DFT results

| formula | symmetry | case | functional | remark | principal ¹¹⁹Sn hyperfine value (smallest in size) [MHz] | principal ¹¹⁹Sn hyperfine value (middle in size) [MHz] | principal ¹¹⁹Sn hyperfine value (largest in size) [MHz] |
|---|---|---|---|---|---|---|---|
| rutile SnO2 | P4_2/mnm, tetragonal | point defect Sc_Sn, charge 0, spin 1/2, about Cs symmetry, nucleus: Sn with 6 O at 2.06 to 2.08 Å, 4.8 Å from the atom with the most spin, mean of 2 alike | HSE06 | the isotropic part lacks core polarization | 14.3 | 16.5 | 16.6 |
| cubic Y2O3 | - | point defect Sn_Y, charge -2, spin 1/2, on the Y site with 6 O at a mean 2.28 Å, about C3 symmetry, nucleus: Sn with 3 O at 2.39 to 2.40 Å, part of the defect and with the most spin | HSE06 | this charge is never the stable one; the isotropic part lacks core polarization | -108 | 1186 | 1186 |